With r²SCAN, we obtain for BaCoP$_{2}$ in Cmcm, #63 a net magnetization of 0.00 Bohr magnetons per atom.
Calculations on I$_{2}$Pb$_{2}$Se in R$\bar{3}$m, #166 with r²SCAN+rVV10 yield a computed energy band gap of 1.61 eV.
With r²SCAN, we obtain for Cd$_{7}$Li$_{2}$Pt$_{3}$ in P$\bar{3}$m1, #164 a heat of formation of -0.39 eV/atom.
With r²SCAN+rVV10, at 0 K, by one route, we obtain for NaO$_{6}$Ti$_{2}$Tm in Pmn2$_{1}$, #31 a spontaneous polarization of 22.3 μC cm⁻².